| compound | symmetry | functional | remark | alloy formation enthalpy from the P4/nmm parent compounds CaCuTeF and CaAgTeF [meV per atom] |
|---|---|---|---|---|
| tetragonal Ca₄Cu₃AgTe₄F₄ | I4̄2m | SOGGA | doubtful: it includes the strain energy of another functional's geometry | 10.57 |
| tetragonal Ca₂CuAgTe₂F₂ | P4̄m2 | SOGGA | doubtful: it includes the strain energy of another functional's geometry | 21.11 |